CdI2-type calcium diiodide by GW (G0W0@PBEsol) -> calculated smallest direct gap 5.950 eV
Rb₂HOBr (P2₁/m), (010) surface plane, 4.4 Å thin film by HISS -> calculated smallest direct gap 5.242 eV